Simulation summary

MgPtIn2 [Cmcm] / r²SCAN / absorption of a small sphere in water (400 to 700 nm): 15 μm²/μm³ / absorption of a small sphere in water (700 to 1350 nm): 4.8 μm²/μm³
SrRhCuGe2 [I-4m2] / r²SCAN / absorption of a small sphere in water (400 to 700 nm): 22 μm²/μm³ / absorption of a small sphere in water (700 to 1350 nm): 9.0 μm²/μm³
SmCo2P2 [I4/mmm] / r²SCAN / absorption of a small sphere in water (400 to 700 nm): 16 μm²/μm³ / absorption of a small sphere in water (700 to 1350 nm): 5.2 μm²/μm³
SrAg2Ga [P63/mmc] / r²SCAN / absorption of a small sphere in water (400 to 700 nm): 42 μm²/μm³ / absorption of a small sphere in water (700 to 1350 nm): 4.1 μm²/μm³
ScAl2 [P63/mmc] / r²SCAN / absorption of a small sphere in water (400 to 700 nm): 13 μm²/μm³ / absorption of a small sphere in water (700 to 1350 nm): 4.9 μm²/μm³
Zr2TiAuC [P4/mmm] / r²SCAN / absorption of a small sphere in water (400 to 700 nm): 13 μm²/μm³ / absorption of a small sphere in water (700 to 1350 nm): 4.3 μm²/μm³
Nb4Ru5Ir [P-1] / r²SCAN / absorption of a small sphere in water (400 to 700 nm): 7.0 μm²/μm³ / absorption of a small sphere in water (700 to 1350 nm): 2.9 μm²/μm³
RbYbHfF7 [Cmcm] / r²SCAN / absorption of a small sphere in water (400 to 700 nm): 1.3 μm²/μm³ / absorption of a small sphere in water (700 to 1350 nm): 3.7 μm²/μm³
Rh4Pt3Zn [C2/m] / r²SCAN / absorption of a small sphere in water (400 to 700 nm): 9.9 μm²/μm³ / absorption of a small sphere in water (700 to 1350 nm): 1.9 μm²/μm³
V5AlC2 [Immm] / r²SCAN / absorption of a small sphere in water (400 to 700 nm): 13 μm²/μm³ / absorption of a small sphere in water (700 to 1350 nm): 4.9 μm²/μm³
YScMgRu [P4mm] / r²SCAN / absorption of a small sphere in water (400 to 700 nm): 19 μm²/μm³ / absorption of a small sphere in water (700 to 1350 nm): 6.0 μm²/μm³
Sc2Ni3RhSi4 [P-4m2] / r²SCAN / absorption of a small sphere in water (400 to 700 nm): 16 μm²/μm³ / absorption of a small sphere in water (700 to 1350 nm): 6.6 μm²/μm³
Ag7Au3Al [P3m1] / r²SCAN / absorption of a small sphere in water (400 to 700 nm): 35 μm²/μm³ / absorption of a small sphere in water (700 to 1350 nm): 1.8 μm²/μm³
BaPd5 [P6/mmm] / r²SCAN / absorption of a small sphere in water (400 to 700 nm): 18 μm²/μm³ / absorption of a small sphere in water (700 to 1350 nm): 5.0 μm²/μm³
La8PtAg2 [C2/m] / r²SCAN / absorption of a small sphere in water (400 to 700 nm): 21 μm²/μm³ / absorption of a small sphere in water (700 to 1350 nm): 3.7 μm²/μm³
DyZnGa [P63/mmc] / r²SCAN / absorption of a small sphere in water (400 to 700 nm): 20 μm²/μm³ / absorption of a small sphere in water (700 to 1350 nm): 6.2 μm²/μm³
SrRhZnGe2 [I-4m2] / r²SCAN / absorption of a small sphere in water (400 to 700 nm): 17 μm²/μm³ / absorption of a small sphere in water (700 to 1350 nm): 11 μm²/μm³
La2MgZn3Ge4 [P-4m2] / r²SCAN / absorption of a small sphere in water (400 to 700 nm): 11 μm²/μm³ / absorption of a small sphere in water (700 to 1350 nm): 5.2 μm²/μm³
Hf2Ti4TaNb2 [P-1] / r²SCAN / absorption of a small sphere in water (400 to 700 nm): 11 μm²/μm³ / absorption of a small sphere in water (700 to 1350 nm): 3.7 μm²/μm³
SrMg2Sn2 [P21/m] / r²SCAN / absorption of a small sphere in water (400 to 700 nm): 9.6 μm²/μm³ / absorption of a small sphere in water (700 to 1350 nm): 4.9 μm²/μm³
Ti4GeSiN2 [P-6m2] / r²SCAN / absorption of a small sphere in water (400 to 700 nm): 15 μm²/μm³ / absorption of a small sphere in water (700 to 1350 nm): 5.7 μm²/μm³
VPd3 [Pm-3m] / r²SCAN / absorption of a small sphere in water (400 to 700 nm): 12 μm²/μm³ / absorption of a small sphere in water (700 to 1350 nm): 4.0 μm²/μm³
Ba2PtAu2 [C2/m] / r²SCAN / absorption of a small sphere in water (400 to 700 nm): 17 μm²/μm³ / absorption of a small sphere in water (700 to 1350 nm): 7.8 μm²/μm³
Pt2GeSi2 [P21/m] / r²SCAN / absorption of a small sphere in water (400 to 700 nm): 15 μm²/μm³ / absorption of a small sphere in water (700 to 1350 nm): 5.2 μm²/μm³
Ra2CaReO6 [Fm-3m] / r²SCAN / absorption of a small sphere in water (400 to 700 nm): 0.32 μm²/μm³ / absorption of a small sphere in water (700 to 1350 nm): 0.44 μm²/μm³
LaPdGa3 [I-4m2] / r²SCAN / absorption of a small sphere in water (400 to 700 nm): 17 μm²/μm³ / absorption of a small sphere in water (700 to 1350 nm): 6.4 μm²/μm³
Zr2Zn16In [R3m] / r²SCAN / absorption of a small sphere in water (400 to 700 nm): 7.7 μm²/μm³ / absorption of a small sphere in water (700 to 1350 nm): 4.0 μm²/μm³
MgZr2Ni [P4mm] / r²SCAN / absorption of a small sphere in water (400 to 700 nm): 15 μm²/μm³ / absorption of a small sphere in water (700 to 1350 nm): 4.0 μm²/μm³
InZr4Se8 [R-3m] / r²SCAN+rVV10 / absorption of a small sphere in water (400 to 700 nm): 16 μm²/μm³ / absorption of a small sphere in water (700 to 1350 nm): 3.6 μm²/μm³
ScVFe4 [F-43m] / r²SCAN / absorption of a small sphere in water (400 to 700 nm): 15 μm²/μm³ / absorption of a small sphere in water (700 to 1350 nm): 3.4 μm²/μm³
Ta4SiSb2 [I4/mcm] / r²SCAN / absorption of a small sphere in water (400 to 700 nm): 12 μm²/μm³ / absorption of a small sphere in water (700 to 1350 nm): 4.2 μm²/μm³
CuInTiTe3 [P21/m] / r²SCAN+rVV10 / absorption of a small sphere in water (400 to 700 nm): 13 μm²/μm³ / absorption of a small sphere in water (700 to 1350 nm): 3.4 μm²/μm³